With HSE06+D3, we obtain for C5H5N3S3 (space group C2/c) a calculated bandgap energy of 3.14 eV. Calculations on Y$_2$Mn$_3$Ga (space group R$\bar{3}$m) with r2SCAN yield a formation energy per atom of -0.27 eV per atom.